DFT results

Q: What does revTPSS give for BaMgBiF [P4/nmm] (remark: doubtful: it includes the strain energy of another functional's geometry)?
A: The enthalpy of formation is -1.90 eV atom⁻¹.

Q: What does r²SCAN-L give for YbRu3B2 [P6/mmm]?
A: The enthalpy of formation is -0.39 eV atom⁻¹.